Simulation summary

| Compound | Symmetry | Theory | Formation energy [eV/atom] |
|---|---|---|---|
| Mg5Si3Sr | #63 | r²SCAN | -0.23 |
| AsGe3Te4Y8 | #166 | r²SCAN+rVV10 | -1.53 |
| BiLa5S4 | #139 | r²SCAN+rVV10 | -2.13 |
| Cr6Ge6Sc | #38 | r²SCAN | -0.17 |
| C12H16O6 | P-1 | r²SCAN+rVV10 | -0.41 |
| ClPtTe | #131 | r²SCAN+rVV10 | -0.57 |
| CTeTi6 | #166 | r²SCAN | -0.41 |
| Np5O19Sr5 | #1 | r²SCAN+U | -3.27 |
| Al3InLa2Zn4 | #115 | r²SCAN | -0.48 |
| AuBiO6Sr2 | #12 | r²SCAN | -1.74 |
| Br6KPu | #148 | r²SCAN+U | -1.41 |
| LaSe2Y | #160 | r²SCAN+rVV10 | -2.13 |